Crystal	Case	experimental value	Method	Calculated energy band gap [eV]
cubic SrCl$_{2}$	uniaxial strain ∥ [110]: -2.4%, transverse dimensions constant	unstrained SrCl2 (Fm-3m): band gap = 7.5 eV	rVV10	4.94